Task: estimate the r²SCAN+D3(BJ) result for Cd3N2 (P-3m1) (on the lattice of Ca3N2).
Answer: DOS within ~0.2 eV of E_F 0.097 states/eV per atom

Q: What does TASK give for BeO4Zn3 (I-42m, #121) (at 2.5 GPa)?
A: The calculated smallest valence-to-conduction band gap at the same k-point is 3.000 eV.

Q: What does PET-MAD-S 1.6 (machine-learned potential) give for Cd2HgSn3Te6 (P3m1, #156)?
A: The lowest zone-center optical phonon frequency (negative if imaginary) is -26.07 cm^-1.

Task: estimate the EAM (force field) result for CoFe2 (P-3m1, #164).
Answer: average volume per atom 11.5 Å^3/atom

Task: estimate the r²SCAN+D3(BJ) result for CaCdSi (P4/nmm, #129) (on the lattice of CaMgSi).
Answer: DOS within ~0.2 eV of E_F 0.178 states/eV per atom

Task: estimate the DFT (PBEsol) result for MoSSe3V (P3m1, #156) (on the lattice of TaMoSSe3).
Answer: DOS within ~0.2 eV of E_F 0.198 states/eV per atom, spin polarization ratio near the Fermi energy -47.67 % and highest spin magnetic moment among all atomic sites 1.188 Bohr magnetons

Q: What does DFT (PBEsol) give for BiMn4Ni4Sb3 (P-43m, #215)?
A: The highest spin magnetic moment among all atomic sites is 3.690 Bohr magnetons, the ν_H is 0.314, the longitudinal sound velocity v_l (polycrystalline) is 4.759 km s⁻¹, the transverse sound velocity v_t of the polycrystalline aggregate is 2.478 km s⁻¹ and the Debye temperature from elastic constants is 322.7 K.

Task: estimate the DFT (PBEsol) result for InTi2W (P4/mmm, #123).
Answer: DOS within ~0.2 eV of E_F 0.660 states/eV per atom, avg. Fermi velocity v_F 3.392 10⁵ m/s, Voigt–Reuss–Hill shear modulus 70.81 GPa, isotropic Young's modulus in the Voigt–Reuss–Hill (VRH) scheme 182.9 GPa, elastic tensor component C11 245.8 GPa and elastic tensor component C12 113.2 GPa

Q: What does DFT (PBEsol) give for PdCuNiSn2 (P3m1)?
A: The average volume per atom is 17.0 Å^3/atom.

Q: What does DFT (PBEsol) give for Bi4As2Se3S (Cm)?
A: The transverse sound velocity v_t of the polycrystalline aggregate is 1.623 km s⁻¹ and the Debye temperature from elastic constants is 180.7 K.

Q: What does HISS give for Zr3TaC (Pm-3m)?
A: The bulk modulus B is 161 GPa.

Task: estimate the DD-PBE0 result for SrCaMgPAs (Cmc21) (at 0.5 GPa).
Answer: calculated band gap 1.88 eV

Q: What does rev-vdW-DF2 give for HfZr2 (P6/mmm)?
A: The DOS within ~0.2 eV of E_F is 0.760 states/eV per atom and the avg. Fermi velocity v_F is 3.754 10⁵ m/s.

Q: What does r²SCAN+D3(BJ) give for AlGa4N6Y (P3m1, #156)?
A: The enthalpy of formation is -0.91 eV per atom.

Q: What does PET-MAD-S 1.6 (machine-learned potential) give for Li8Po3Te (Pm-3m)?
A: The transverse sound velocity v_t of the polycrystalline aggregate is 1.911 km s⁻¹ and the Debye temperature from elastic constants is 216.7 K.

Q: What does PET-MAD-S 1.6 (machine-learned potential) give for Ga3LaMg4 (P4/mmm, #123)?
A: The elastic tensor component C44 is 34.10 GPa, the ν_H is 0.256, the longitudinal sound velocity v_l (polycrystalline) is 4.748 km s⁻¹, the transverse sound velocity v_t of the polycrystalline aggregate is 2.720 km s⁻¹ and the Debye temperature from elastic constants is 318.8 K.

Task: estimate the N12 result for CdCu2S4Ti (I-42m, #121) (remark: doubtful).
Answer: static dielectric constant ε_0 13.4

Q: What does optB88-vdW give for Nb2S2Se4Ta (P3m1, #156)?
A: The calculated band gap is 0.00 eV.

Q: What does PBEsol+DMFT give for D019 GeMn3 (-2.25% uniaxial strain along [0001], other dimensions held)?
A: The max. long-lived d moment (PM state) is 2.955 Bohr magnetons and the largest unscreened (instantaneous) d-shell local moment is 3.283 Bohr magnetons.

Task: estimate the MACE-MPA-0 (machine-learned potential) result for HfNZr2 (C2, #5) (-1% uniaxial strain along [100]) (remark: without LO-TO splitting).
Answer: highest Γ-point phonon frequency 483 cm^-1

Q: What does LMBJ give for CdMgTe4Zn2 (P-42m, #111)?
A: The calculated band gap is 2.31 eV.

Q: What does PET-OMat-S (machine-learned potential) give for FeGe2 (Fmmm, #69)?
A: The enthalpy of formation is -0.06 eV per atom.

Q: What does HSE06 hybrid DFT give for Cd2Mg2Te5Zn (R3m, #160)?
A: The lattice parameter along the a axis is 4.555 angstrom, the length of lattice vector c is 55.83 angstrom, the mass per unit volume is 4.852 g cm⁻³ and the average nearest-neighbour interatomic distance is 2.766 angstrom.

Task: estimate the HSE06 hybrid DFT result for C3GeSi4 (Pmm2, #25) (-1% biaxial strain in the (001) plane).
Answer: DOS within ~0.2 eV of E_F 0.082 states/eV per atom and average in-plane stress (tensile positive) -3.264 GPa

Task: estimate the PET-OMAD-S (machine-learned potential) result for CuPt2Y (I4/mmm, #139).
Answer: bulk modulus B 151 GPa

Task: estimate the r2SCAN meta-GGA result for GaIn3S3Se3 (R3, #146) (-3% biaxial strain in the (0001) plane) (remark: without LO-TO splitting).
Answer: highest Γ-point phonon frequency 307 cm^-1

Task: estimate the HSE06 hybrid DFT result for MgSr2Zn (Cmmm, #65).
Answer: calculated band gap 0.00 eV

Q: What does HLE17 give for C4Hf2SiTi (P3m1, #156)?
A: The harmonic mean of the directional hole effective masses is 3.190 mₑ.

Task: estimate the HSE12 result for CoRh (Amm2, #38) (remark: doubtful: the cell isn't fully relaxed).
Answer: average volume per atom 13.6 Å^3/atom

Task: estimate the PET-OMat-S (machine-learned potential) result for Sc2Te4Ti (Cmmm, #65).
Answer: bulk modulus B 45 GPa

Task: estimate the DFT (PBEsol) result for AuSbSr2 (Amm2, #38).
Answer: Debye temperature from elastic constants 187.0 K

Task: estimate the B3LYP result for CdKNaO2 (C2/m, #12).
Answer: average volume per atom 17.7 Å^3/atom